First-principles data

ordered Sn0.5Ge0.25Si0.25 in R3m, rhombohedral, (0001)-plane biaxial strain: +3%, cell clamped out of plane
functional: PBEsol
elastic strain energy: 19.41 meV/atom
half-trace of the in-plane stress tensor (compression negative): 3.647 GPa

chalcopyrite ZnSnN2 in I-42d, +2% uniaxial strain along [001]
functional: PET-MAD-S 1.6 (machine-learned potential)
elastic strain energy: 1.863 meV/atom
axial stress under uniaxial loading (tensile positive): 2.299 GPa

TeS2 in R-3m, +3.6% uniaxial strain along [11-20]
functional: r2SCAN+D3(BJ)
elastic strain energy: 8.179 meV/atom
axial stress under uniaxial loading (tensile positive): 2.882 GPa

BiTeF in P3m1, trigonal, uniaxial strain ∥ [11-20]: +1.6%
functional: rVV10
elastic strain energy: 1.098 meV/atom
axial stress under uniaxial loading (tensile positive): 0.842 GPa